We ran HSE06 on the (110) surface of Zr3ZnN (Cmcm, no. 63) (6.4 Å thick layer) and found that its calculated electronic band gap is 0.00 eV.
When the (10-10) surface of Ti3Rh4Au (R-3m, no. 166) (5.0 Å thick layer) is calculated with HSE06, the calculated electronic band gap is 0.00 eV.
When Rb2PtTe2 (Immm) is calculated with HSE06, the calculated electronic band gap is 1.70 eV.
When the (010) surface of CsRb2LaF6 (C2/m, no. 12) (7.0 Å thick layer) is calculated with HSEsol, the calculated electronic band gap is 6.92 eV.